DFT results

| Formula | System | Theory | Remark | Bond length d(O-Ta) [Å] | O–Al(ads) bond length [Å] |
|---|---|---|---|---|---|
| amorphous Ta₂O₅ bearing 4.7 OH groups per square nanometer | surface O atom (bonded to Ta, and to Al of the adsorbate; 1.2 Å below the adsorbate-free surface's top heavy atom) beside the adsorbed product of the step O-H* + O-AlEt2* → (O)2AlEt* + C2H6 (earlier: AlEt3 monomer binds at O-H and loses Et as C2H6), adsorption density 0.79 nm⁻² | r2SCAN+rVV10 | one small patch, and a learned potential made the glass; the surface is metastable, as it has a lower form; the product may have lower forms | 1.87 | 1.75 |